First-principles data

Task: estimate the PBE result for C5Si3Ta2 [P3m1].
Answer: lattice constant a 3.198 angstrom, c 13.56 angstrom, mass density 6.998 g/cc, mean nearest-neighbor separation 1.959 angstrom, shortest Ta–X distance (X in the first shell) 2.037 angstrom and maximum first-shell Ta–neighbour separation r_max 2.169 angstrom